formula, space group, case, functional, remark, result
Co2Fe3, P4/mmm, -, PBEsol, -, formation energy 0.0 eV/atom
V2Hf2SiGe, Cmcm, -, MACE-MPA-0 (machine-learned potential), -, volume 16 Å³/atom
La2PtGa, P21/m, "(010) surface, 10.8 Å film", HSE06, -, work function 3.1 eV
NiMn3, Fmmm, "Co_{Ni} defect, 1 in 8", PBEsol, doubtful, lattice constant a 4.943 Å; lattice constant b 4.944 Å; lattice constant c 13.84 Å; mean distance from the doped site to its 12 nearest neighbours 2.454 Å; change in volume per atom -0.299 %